Formula & Symmetry & System & Theory & Remark & Result \\
\hline
SrBi2O4 & R-3m & +3% uniaxial strain along [11-20] & CHGNet 0.3.0+D3(BJ) (machine-learned potential) & - & strain-induced change in total energy 1.137 meV/atom; longitudinal stress in uniaxial tension (+) or compression (−) 0.786 GPa \\
CuBC$_{4}$N$_{4}$ & P$\bar{4}$3m & -1.6% equibiaxial strain in (001) & r²SCAN & - & strain-induced change in total energy 0.607 meV/atom; mean in-plane stress σ$_{∥}$ (positive = tensile) -0.383 GPa \\
SrCaNI & P$\bar{3}$m1 & -1.5% equibiaxial strain in (0001) & r2SCAN+SOC & - & strain-induced change in total energy 4.433 meV/atom; mean in-plane stress σ$_{∥}$ (positive = tensile) -1.953 GPa \\
Cr2Ta2C3 & C2/m & +3% biaxial strain in the (010) plane, other dimensions held & SevenNet-l3i5 (machine-learned potential) & - & strain-induced change in total energy 31.49 meV/atom; mean in-plane stress σ$_{∥}$ (positive = tensile) 14.03 GPa \\
GeBiTe2Se & C2 & +1% biaxial strain in the (001) plane & PET-OMat-S+D3(BJ) (machine-learned potential) & - & strain-induced change in total energy 1.272 meV/atom; mean in-plane stress σ$_{∥}$ (positive = tensile) 0.614 GPa \\
InGa$_{5}$Sb$_{6}$ & R3 & (0001) plane strained biaxially by +2%, remaining dimensions unchanged & GGA-PBEsol & - & strain-induced change in total energy 8.682 meV/atom; mean in-plane stress σ$_{∥}$ (positive = tensile) 2.238 GPa \\
CsLi$_{2}$BiBr$_{6}$ & R$\bar{3}$ & -1% equibiaxial strain in (10$\bar{1}$0) & r²SCAN & - & strain-induced change in total energy 0.583 meV/atom; mean in-plane stress σ$_{∥}$ (positive = tensile) -0.252 GPa \\
antiperovskite Sr$_{3}$SnO & - & -2.4% equibiaxial strain in (001) & MACE-MPA-0 (machine-learned potential) & - & strain-induced change in total energy 10.50 meV/atom; mean in-plane stress σ$_{∥}$ (positive = tensile) -2.691 GPa \\
ordered Sr$_{0.75}$Ca$_{0.25}$O & Pm$\bar{3}$m & +1% strain along [001], no Poisson relaxation & rigid-ion Morse (force field) & - & strain-induced change in total energy 0.897 meV/atom; longitudinal stress in uniaxial tension (+) or compression (−) 1.735 GPa \\
CdSn$_{3}$O$_{4}$ & Amm2 & +1% equibiaxial strain in (001) & HSE06+D3(BJ) & - & strain-induced change in total energy 1.744 meV/atom; mean in-plane stress σ$_{∥}$ (positive = tensile) 1.683 GPa \\
hexagonal LiO & P6$_{3}$/mmc & +0.8% equibiaxial strain in (10$\bar{1}$0) & GGA-PBEsol & - & strain-induced change in total energy 0.481 meV/atom; mean in-plane stress σ$_{∥}$ (positive = tensile) 1.343 GPa \\
AgBS$_{2}$ & I$\bar{4}$2d & (001) plane strained biaxially by -3%, remaining dimensions unchanged & r²SCAN & - & strain-induced change in total energy 23.36 meV/atom; mean in-plane stress σ$_{∥}$ (positive = tensile) -8.152 GPa \\
wurtzite-derived Mg$_{2}$PN$_{3}$ & - & (100) plane strained biaxially by +2%, remaining dimensions unchanged & r²SCAN & - & strain-induced change in total energy 9.595 meV/atom; mean in-plane stress σ$_{∥}$ (positive = tensile) 6.867 GPa \\
CsSiS$_{3}$ & P$\bar{1}$ & +1.5% strain along [100], no Poisson relaxation & r²SCAN & - & strain-induced change in total energy 1.834 meV/atom; longitudinal stress in uniaxial tension (+) or compression (−) 1.365 GPa \\
Sr$_{3}$V$_{2}$O$_{8}$ & R$\bar{3}$m & +1.5% equibiaxial strain in (10$\bar{1}$0) & r2SCAN+SOC & - & strain-induced change in total energy 3.332 meV/atom; mean in-plane stress σ$_{∥}$ (positive = tensile) 2.447 GPa \\
YZrIr$_{2}$Al & I$\bar{4}$m2 & +2.4% uniaxial deformation along [001] & GGA-PBEsol & doubtful & strain-induced change in total energy 5.013 meV/atom \\
SiC & P3m1 & +3% uniaxial strain along [11-20] & GGA-PBEsol & - & strain-induced change in total energy 12.73 meV/atom; longitudinal stress in uniaxial tension (+) or compression (−) 12.89 GPa \\
LiIn$_{2}$SbTe$_{2}$ & I$\bar{4}$m2 & (110) plane strained biaxially by +1.5%, remaining dimensions unchanged & PBEsol+D3(BJ) & - & strain-induced change in total energy 2.525 meV/atom; mean in-plane stress σ$_{∥}$ (positive = tensile) 1.047 GPa \\
Ag$_{2}$O$_{3}$ & Fdd2 & -2% equibiaxial strain in (100) & GGA-PBEsol & - & strain-induced change in total energy 5.242 meV/atom; mean in-plane stress σ$_{∥}$ (positive = tensile) -3.461 GPa \\
SnZn4Se5 & Imm2 & +1% biaxial strain in the (001) plane, other dimensions held & GGA-PBEsol & - & strain-induced change in total energy 1.759 meV/atom; mean in-plane stress σ$_{∥}$ (positive = tensile) 1.120 GPa \\
GaBP$_{2}$ & P3m1 & (0001) plane strained biaxially by +3%, remaining dimensions unchanged & PET-OMAD-S+D3(BJ) (machine-learned potential) & - & strain-induced change in total energy 20.91 meV/atom; mean in-plane stress σ$_{∥}$ (positive = tensile) 6.942 GPa \\
Cu2HgGeSe2Te2 & Fmm2 & -1.6% biaxial strain in the (010) plane & PET-OMAD-S (machine-learned potential) & - & strain-induced change in total energy 3.789 meV/atom; mean in-plane stress σ$_{∥}$ (positive = tensile) -1.500 GPa \\
SiO2 & Ibam & -2.4% biaxial strain in the (010) plane & r²SCAN & - & strain-induced change in total energy 4.656 meV/atom; mean in-plane stress σ$_{∥}$ (positive = tensile) -2.491 GPa \\
Pt & Fm-3m & +3% uniaxial strain along [111] & MEAM (force field) & - & strain-induced change in total energy 8.219 meV/atom; longitudinal stress in uniaxial tension (+) or compression (−) 5.676 GPa \\